When TiP4O12 in C2/c is calculated with r2SCAN shifted to the HSE06 gap, the RI at 589 nm (along b) is 1.70, the principal refractive index at 589 nm (axis inclined 46° to c) is 1.72 and the refractive index at 589 nm for light polarized at 16° to a is 1.81.
When trigonal PbFeIO₆ in P312, trigonal is calculated with r2SCAN shifted to the HSE06 gap, the RI at 589 nm (polarization ⊥ c) is 2.16 and the refractive index n_c at 589 nm is 2.11.
We ran r2SCAN shifted to the HSE06 gap on monoclinic LaCrO₄Br in C2/m, monoclinic and found that its RI at 589 nm (along b) is 2.17, its refractive index n_c at 589 nm is 2.27 and its refractive index along a* (λ = 589 nm) is 2.38.
We ran r2SCAN shifted to the HSE06 gap on orthorhombic Cs₂CdP₂O₇ in Pnma, orthorhombic and found that its refractive index for 589 nm light polarised parallel to the a-axis is 1.59, its RI at 589 nm (along b) is 1.60 and its refractive index n_c at 589 nm is 1.60.
We ran r2SCAN shifted to the HSE06 gap+SOC on PbMg(SO4)2 in C2/m and found that its refractive index at 589 nm for light polarized at 3° to a is 1.73, its RI at 589 nm (along b) is 1.73 and its refractive index n for 589 nm light polarised almost normal to the a–b plane is 1.76.
We ran r2SCAN+U shifted to the HSE06 gap on tetragonal MgMn₅O₈ in I4̄m2, tetragonal and found that its RI at 589 nm (polarization ⊥ c) is 2.29 and its refractive index n_c at 589 nm is 1.96.
When triclinic TlHg₂InBr₄ in P1, triclinic is calculated with r2SCAN+rVV10 shifted to the HSE06 gap, the principal refractive index at 589 nm (axis inclined 9° to c) is 2.38, the 589 nm refractive index along an indicatrix axis inclined at 10° to b is 2.54 and the refractive index at 589 nm for light polarized almost perpendicular to the bc plane is 2.85.
We ran r2SCAN shifted to the HSE06 gap on monoclinic ScO₂ in C2/m, monoclinic and found that its RI at 589 nm (along b) is 1.98, its principal refractive index at 589 nm (axis inclined 28° to c) is 2.00 and its refractive index at 589 nm for light polarized at 22° to a is 2.17.
We ran r2SCAN+rVV10 shifted to the HSE06 gap on monoclinic C₁₀H₁₈Cl₂N₂O₄Zn in C2/c, monoclinic and found that its refractive index n for 589 nm light polarised almost normal to the a–b plane is 1.59, its RI at 589 nm (along b) is 1.65 and its refractive index at 589 nm for light polarized at 6° to a is 1.66.
We ran r2SCAN+rVV10 shifted to the HSE06 gap on orthorhombic C₇H₆Cl₂OS in P2₁2₁2₁, orthorhombic and found that its refractive index for 589 nm light polarised parallel to the a-axis is 1.77, its RI at 589 nm (along b) is 1.82 and its refractive index n_c at 589 nm is 1.91.
When RbPbScCl6 in P-31c is calculated with r2SCAN shifted to the HSE06 gap+SOC, the RI at 589 nm (polarization ⊥ c) is 1.84 and the refractive index n_c at 589 nm is 1.76.
When monoclinic ordered Cs₀.₅Rb₀.₅BeAs in Cm, monoclinic is calculated with r2SCAN+rVV10 shifted to the HSE06 gap, the principal refractive index at 589 nm (axis inclined 30° to c) is 2.27, the refractive index at 589 nm for light polarized at 46° to a is 2.78 and the RI at 589 nm (along b) is 2.99.